First-principles data

ωB97X-D3(BJ) predicts that gaseous Mo(N(CH3)2)3(CH3O) has a dipole moment of 1.34 D. r2SCAN predicts that the layered hexagonal polymorph of Al0.67Sc0.33N (kept unbuckled) with zinc on 6.25% of the metal sites and 2.08% of the nitrogen sites vacant for charge balance (stress-free, one quasi-random Al29Sc16Zn3N47 cell) (remark: not checked against measurements) has an energy relative to the wurtzite phase of 88.4 meV per formula unit. r²SCAN+rVV10 gives MoCl5 adsorbed on a full inhibitor layer of butyl(dimethylamino)dimethylsilane (bound by SiMe2(nBu)(NMe2) + H* → SiC6H15* + C2H7N; 2.7 per nm²) on amorphous Al2O3 with 7.2 OH per nm² (1.11 nm² cell) (remark: not checked against measurements; one patch of a glass that a learned potential made; the slab has a lower form) a molecular adsorption energy (negative if bound) of -0.64 eV. r²SCAN+rVV10 gives the reaction O-H* + HfI4 → O-HfI3* + HI at a full inhibitor layer of butylphosphonic acid (bound by BuPO3H2 + OH* → PC4H10O3* + H2O; 3.3 per nm²) on amorphous HfO2 surface with an OH density of 6.7 nm⁻² (1.19 nm² cell) (remark: not checked against measurements; from a constrained structure, not a true saddle; one patch of a glass that a learned potential made; the true top may be higher) a transition-state energy (relative to the separated reactants) of 0.61 eV, an activation barrier (from the adsorbed state) of 1.22 eV and a shift of the transition-state energy by the inhibitor (inhibited less uninhibited surface, each at its best site) of 2.75 eV.